DFT results

crystal; space group; functional; remark; energy of mixing from AgGaS2 and AgAlS2 in the I-42d structure [meV/atom]
ordered AgAl0.5Ga0.5S2; I-4, #82; B3LYP; doubtful: it includes the strain energy of another functional's geometry; 1.248